Simulation summary

Crystal, Space group, Method, Remark, Energy difference ΔE with respect to the Pa-3 phase [meV per atom]
fluorite IrO2, Fm-3m, r²SCAN, doubtful, 350.0
zinc-blende CuBr, -, GFN1-xTB (tight binding), -, -76.42